Compound & Case & Theory & IE of occupied level 19, numbered from the top with degenerate levels merged [eV] & IE of occupied level 20, numbered from the top with degenerate levels merged [eV] \\
\hline
gaseous Si(CH2SiMe3)(OMe)3 & name: trimethoxy(trimethylsilylmethyl)silane & G0W0@ωB97X-D3(BJ)//ωB97X-D3(BJ) & 16.5 & 17.8 \\